Computed values

bare W(110), reaction MoF6 → MoF5* + F* at a full inhibitor layer of aniline (bound by aniline → C6H6N* + ½ H2; 2.0 per nm²), 1.48 nm² cell, gas at 10 Pa by transition-state theory on optB88-vdW//r²SCAN+rVV10 (remark: not checked against measurements; an unconfirmed saddle; with estimated vibrations) => activation energy of the reaction from the adsorbed state, from the local Arrhenius slope at 400 °C 0.37 eV, decadic logarithm of the rate coefficient in s⁻¹ for reaction out of the adsorbed state at 400 °C 10.5, log10 of the reaction probability per impingement at T = 400 °C 0.0